r2SCAN predicts that Nb3MoW2Ru3Ni3 (P-1) has a formation energy from the elements of -0.1 eV atom⁻¹.
LDA gives Sc3PdGa5 (P-62m) a formation energy from the elements of -0.8 eV atom⁻¹.
HSE06 predicts that Cs2Ag2HfSe4 (C222) has a formation energy from the elements of -1.1 eV atom⁻¹.
SevenNet-l3i5 (machine-learned potential) gives In6N3S2O (C2/m) a formation energy from the elements of -0.1 eV atom⁻¹.